Simulation summary

We ran r2SCAN on monoclinic PdPt2RuSi4 [Pm] and found that its mean distance from the Ru site to its 10 nearest neighbours is 2.618 Å.